Within HSE06 on r²SCAN geometries, a Ga atom (bonded to 4 O; 3.12 Å from the defect) at an O vacancy holding one H (charge -1; as H on metal; the missing O was bonded to 2 In and 1 Ga; nearest metals Ga at 1.9 Å, In at 2.0 Å, In at 2.2 Å, Zn at 3.3 Å and Zn at 3.4 Å) in a-InGaZnO4 at a low density of 4.75 g/cm³ (remark: such values missed their lab check; a learned potential made the glass; the structure isn't a minimum in HSE06; metals trap two of the electrons, and in HSE06 such forms are almost never as stable as charge +1) is found to have a ⁷¹Ga QCC (C_Q) of -13.1 MHz.